Calculated properties

crystal & space group & system & functional & Ti-N bond length (most elongated bond of this type) under a tensile strain of 0% [Å] & Ti-N bond length (most elongated bond of this type) under a tensile strain of 1.2% [Å] & Ti-N bond length (most elongated bond of this type) under a tensile strain of 3% [Å] & Ti-N bond length (most elongated bond of this type) under a tensile strain of 6% [Å] & Ti-N bond length (most elongated bond of this type) under a tensile strain of 9% [Å] & Ti-N bond length (most elongated bond of this type) under a tensile strain of 12% [Å] \\
\hline
titanium nitride (TiN) & Fm-3m & strained along the (111) plane normal, no lateral cell relaxation & r2SCAN meta-GGA & 2.116 & 2.124 & 2.137 & 2.159 & 2.181 & 2.204 \\